First-principles data

[r²SCAN] orthorhombic BeKCl2F in Pnma: ΔHf = -2.46 eV/atom
[BSE on r2SCAN] fluoborite (Mg3BO3F3): B K-edge linear dichroism = 27.40 Mb
[HSE06+D3] AsP in Cmc21, temperature: 300: phonon thermal conductivity along c at room temperature from Boltzmann transport calculations with the HSE06 hybrid functional = 14.96 W/m·K
[HSE06] triclinic WSn4O11 in P-1: theoretical band gap = 3.65 eV
[r2SCAN+rVV10] orthorhombic MoW5 in Cmmm, (111) facet: surface formation energy = 4.11 J/m^2
[r²SCAN] Bi2MgO6 in P42/mnm, (100) surface: surface formation energy = 1.15 J/m^2
[r²SCAN] cubic VAcO3 in Pm-3m: crystallographic density Dx = 8.71 g/cm^3, E_compound − E_competing phases = 7 meV/atom, cohesive energy Ec = 6.63 eV/atom, density of states at the Fermi level = 0.21 per eV per atom
[r2SCANh] tetragonal TaLiOF4 in P4/n: high-frequency relative permittivity = 2.45, lowest optical phonon frequency at Γ = 49 cm-1, wavenumber of the highest vibrational mode at the Brillouin zone center with TO–LO splitting = 936 cm-1
[HSE06] tetragonal InSiAsO6 in P42nm: magnetic moment per atom = 0.00 μB per atom
[r²SCAN] triclinic V3CuO8 in P-1 (remark: without scattering by spins): r2SCAN phonon thermal conductivity in the a direction at room temperature from Boltzmann transport theory = 7.96 W/m·K, b-axis lattice thermal conductivity at room temperature from the Boltzmann transport equation with r2SCAN = 6.54 W/m·K, κL along c at room temperature (r2SCAN-BTE) = 5.40 W/m·K, directionally averaged lattice thermal conductivity κl at room temperature for a monoisotopic composition (Peierls–Boltzmann equation, r2SCAN) = 6.97 W/m·K, r2SCAN-BTE phonon thermal conductivity at room temperature, maximised over all directions = 8.60 W/m·K
[r²SCAN] gamma-MnS in P63mc: ΔHf = -1.12 eV/atom; vs expt.: MnS (green, I, Fm-3m): formation enthalpy = -48.8 kcal/mol, or -1.06 eV/atom
[r²SCAN] tetragonal Co5MnGe2 in P4/mmm: atomic volume = 11.5 Å^3/atom
[r²SCAN] orthorhombic Ta2Ti2O9 in Cmmm: atomic volume = 12.7 Å^3/atom
[r²SCAN] CaHf(BO3)2 in R-3: atomic volume = 11.2 Å^3/atom
[r2SCAN+U] Tl2VO4 in P21/m: crystallographic density Dx = 7.46 g/cm^3, E_compound − E_competing phases = 9 meV/atom
[r²SCAN] Mg6Ti2VO5N4 in P2/c: ΔHf = -2.36 eV/atom